[HISS+SOC] Sn2Hg3Cs2S8 (#2): volume = 31.0 Å³/atom